Calculated properties

crystal & space group & system & theory & result \\
\hline
Cu8ZnCoTa6O24 & R-3 & - & r2SCAN+U & maximum magnetic moment on an individual atom 2.67 μ_B; J_s 0.00 T; energy of the lowest non-ferromagnetic order relative to the ferromagnetic state -5 meV per magnetic atom \\
tetragonal Al3Re2W2 & No. 139 & - & DFT (r2SCAN) & compression modulus 234 GPa \\
monoclinic CdPt5Sr4 & No. 12 & - & linear response in r2SCAN & electron-phonon coupling constant λ (r2SCAN) 0.51 \\
GeSiB5 & C2 & temperature: 300 & r2SCAN+rVV10 & maximum directional lattice thermal conductivity at 300 K from the Boltzmann transport equation with r2SCAN 76.47 W/m·K; lattice contribution to the thermal conductivity at 300 K (directional average, single isotope per element, r2SCAN + BTE) 78.90 W/m·K; four-phonon scattering fraction for heat-carrying modes at 300 K from the Boltzmann transport equation with r2SCAN 1.4 %; phonon mean-free-path at a normalised accumulated thermal conductivity of 0.5 at 300 K (Peierls–Boltzmann equation, r²SCAN) 642.4 nm; phononic thermal conductivity κ_ph parallel to the crystallographic a axis at 300 K from the BTE at the r2SCAN level 68.19 W/m·K; b-axis κ_l at T = 300 K obtained by solving the BTE with the r²SCAN functional 76.47 W/m·K \\
rhombohedral F6GeZn & No. 148 & - & DFT (r2SCAN) & cell volume per atom 11.8 Å3/atom \\
orthorhombic AuCdCs6 & No. 38 & - & r2SCAN+rVV10 & cell volume per atom 76.8 Å3/atom \\
rhombohedral ordered In0.5GaAl0.5BiSb & No. 160 & (01-12) surface & DFT (r2SCAN) & E_surf 0.53 J/m2 \\
defect chalcopyrite HgGa2Se4 & I-4 & - & r2SCAN+rVV10 & cell volume per atom 25.5 Å3/atom \\